Calculated properties

When BiAgP₂Se₆ (space group R3̄) is calculated with r2SCAN+rVV10, the density is 5.52 g/cm³, the energy above competing phases is -17 meV/atom and the cohesive energy is 3.14 eV/atom.
When In3Te2 (space group P-3m1) is calculated with r2SCAN+rVV10, the density is 6.31 g/cm³, the energy above competing phases is 129 meV/atom, the cohesive energy is 2.81 eV/atom and the states at Fermi level is 0.43 per eV per atom.
When Hf₂ScN₂ (space group Immm) is calculated with DFT-r2SCAN, the density is 10.18 g/cm³, the energy above competing phases is 124 meV/atom, the cohesive energy is 6.90 eV/atom and the states at Fermi level is 0.46 per eV per atom.
When HfGe2O6 (space group C2/c) (no spin) is calculated with DFT-r2SCAN, the density is 5.53 g/cm³ and the cohesive energy is 5.89 eV/atom.
We ran DFT-r2SCAN on CdAu₃ (space group Pm3̄m) and found that its density is 16.17 g/cm³, its energy above competing phases is -4 meV/atom and its states at Fermi level is 0.29 per eV per atom.
When ZnNa₂O₂ (space group P2₁/c) is calculated with DFT-r2SCAN, the density is 3.68 g/cm³, the energy above competing phases is -4 meV/atom and the cohesive energy is 3.40 eV/atom.
We ran DFT-r2SCAN on Sr3Pt3Si (space group Pmmn) and found that its density is 7.86 g/cm³, its energy above competing phases is 90 meV/atom, its cohesive energy is 4.77 eV/atom and its states at Fermi level is 0.37 per eV per atom.
We ran r2SCAN+rVV10 on CaGeTe2 (space group Pm) and found that its density is 5.01 g/cm³, its energy above competing phases is 47 meV/atom and its cohesive energy is 3.77 eV/atom.
When Sn₃GeO₅ (space group P2₁) is calculated with DFT-r2SCAN, the density is 5.69 g/cm³, the energy above competing phases is 90 meV/atom and the cohesive energy is 4.56 eV/atom.
When Tm6Ni2Sn (space group Immm) is calculated with DFT-PBEsol, the density is 9.94 g/cm³ and the states at Fermi level is 0.83 per eV per atom.
We ran r2SCAN+rVV10 on Cd₂MgTe₃ (space group Imm2) and found that its density is 5.12 g/cm³, its energy above competing phases is 2 meV/atom and its cohesive energy is 2.68 eV/atom.
When ZnZr (space group Pm3̄m) is calculated with DFT-r2SCAN, the density is 7.09 g/cm³, the cohesive energy is 3.90 eV/atom and the states at Fermi level is 0.158 per eV per atom.
When Ru₂Dy₅Te₂ (space group Cmcm) is calculated with DFT-r2SCAN, the density is 9.11 g/cm³, the energy above competing phases is 43 meV/atom and the states at Fermi level is 0.74 per eV per atom.
We ran DFT-r2SCAN on VNiO₄ (space group C2/c) and found that its density is 4.35 g/cm³, its energy above competing phases is 61 meV/atom and its cohesive energy is 5.30 eV/atom.
When BaS3 (P-421m) is measured, the density is 3.94 g/cm³ (single crystal, X-ray density, X-ray diffraction). When barium trisulfide (space group P4̄2₁m) is calculated with r2SCAN+rVV10, the density is 3.95 g/cm³, the energy above competing phases is -53 meV/atom and the cohesive energy is 4.19 eV/atom.
When MnTi₃ (space group Immm) is calculated with r2SCAN+rVV10, the density is 5.49 g/cm³, the energy above competing phases is 1 meV/atom, the cohesive energy is 4.62 eV/atom and the states at Fermi level is 0.66 per eV per atom.
When Li₂NiMnP₂O₈ (space group Pmc2₁) is calculated with r2SCAN+U, the density is 3.66 g/cm³ and the energy above competing phases is 5 meV/atom.
When Mo₄O₂₄P₅ (space group Cc) is calculated with r2SCAN+rVV10, the density is 3.27 g/cm³, the energy above competing phases is 12 meV/atom and the cohesive energy is 5.55 eV/atom.
We ran DFT-r2SCAN on Sn₂Pd₈Ge (space group P4/mmm) and found that its density is 10.90 g/cm³, its energy above competing phases is 1 meV/atom, its cohesive energy is 4.43 eV/atom and its states at Fermi level is 0.17 per eV per atom.
Experiment gives Ca2YW2O12As (I41/a) a density of 5.95 g/cm³ (paraniite-(Y), single crystal, calculated from X-ray cell). When Ca₂YW₂O₁₂As (space group I4₁/a) is calculated with r2SCAN+rVV10, the density is 6.02 g/cm³, the energy above competing phases is -7 meV/atom and the cohesive energy is 6.33 eV/atom.
When Mo₄SrBa₃O₁₆ (space group P4̄) is calculated with r2SCAN+U, the density is 4.86 g/cm³ and the energy above competing phases is 4 meV/atom.
We ran DFT-r2SCAN on Ta3Nb2B6 (space group Cmmm) and found that its density is 11.19 g/cm³, its energy above competing phases is 11 meV/atom, its cohesive energy is 7.56 eV/atom and its states at Fermi level is 0.24 per eV per atom.
We ran r2SCAN+rVV10 on SnZn₃Cs₂P₄ (space group Cm) and found that its density is 4.69 g/cm³, its energy above competing phases is 14 meV/atom and its cohesive energy is 2.86 eV/atom.
We ran DFT-r2SCAN on Zn₂TeO₅ (space group P2₁) and found that its density is 6.12 g/cm³, its energy above competing phases is 71 meV/atom and its cohesive energy is 3.75 eV/atom.